First-principles data

| formula | case | functional | remark | result |
|---|---|---|---|---|
| (0001) surface of AlN, hydrogen-terminated away from the reaction site | reaction C2H5* + H* → C2H6(g) (recombinative desorption) at two neighbouring top atoms (Al-C2H5 and Al-H), 3/4 ML H, 1.00 nm² supercell | r2SCAN+rVV10 | the saddle covers only part of the step | TS distance between the C and H atoms that become bonded 1.44 Å; TS bond length of the Al–C bond that is cleaved 2.10 Å; TS bond length of the Al–H bond that is cleaved 2.27 Å; lower limit of the transition-state imaginary frequency 1272 cm-1 |
| otherwise H-covered Ge(001)-2×1 | reaction Ga(CH3)2* + H* → GaCH3* + CH4(g) (elimination from an adsorbed fragment; the group's CH3 leaves with the other site's H) at the two atoms of one dimer (Ge-Ga(CH3)2 and Ge-H), 2.56 nm² cell | r2SCAN+rVV10 | - | TS distance between the C and H atoms that become bonded 1.48 Å; TS bond length of the Ga–C bond that is cleaved 2.18 Å; TS bond length of the Ge–H bond that is cleaved 1.92 Å; lower limit of the transition-state imaginary frequency 1220 cm-1 |
| hydrogen-terminated InN(000-1) surface | reaction CH3(g) + H* → CH4(g) (abstraction by a radical) at a surface N atom, 3/4 ML H, 1.30 nm² supercell | r2SCAN+rVV10 | - | TS distance between the C and H atoms that become bonded 1.31 Å; TS bond length of the N–H bond that is cleaved 1.28 Å; lower limit of the transition-state imaginary frequency 1448 cm-1 |